Calculated properties

WC predicts that HfGe2 in I4/mmm (remark: doubtful: it includes the strain energy of another functional's geometry) has an energy relative to the Cmcm phase of 223.3 meV per atom.